Calculated properties

Formula & Space group & System & Functional & Remark & Result \\
\hline
Nb2Si3C5 & Cm & - & r2SCAN+rVV10 & - & density of states within about 0.4 eV of the Fermi energy 0.469 states/eV per atom \\
W7Na & P-4m2 & - & PBE+rVV10L & doubtful: it includes the strain energy of another functional's geometry & enthalpy of mixing ΔH_mix with respect to pure Pm-3n sodium and Pm-3n tungsten 565.8 meV atom⁻¹ \\
(110)-oriented chalcopyrite SnBeAs2 surface & - & film 7.9 angstroms in thickness & PBEsol & - & conduction band minimum below the vacuum level 4.55 eV \\
(001)-oriented NbGaO4 surface & C2/m & film 6.3 angstroms in thickness & r²SCAN & - & IP 7.17 eV \\
HfLi2F6 & P-31m & neutral Hf_Li, 27 atoms/cell & PBE & doubtful & largest local magnetic moment (spin contribution) 0.394 μ_B \\
ZrSiO4 & I-4m2 & (100) surface, 7.4 Å film & r²SCAN & - & IP 6.05 eV \\
Ge3Sn2SiN8 & R-3m & - & PBEsol & - & volume per atom 10.9 Å3/atom \\
VTaTi2Si4 & Pmm2 & - & vdW-DF-cx & - & density of states within about 0.4 eV of the Fermi energy 0.579 states/eV per atom \\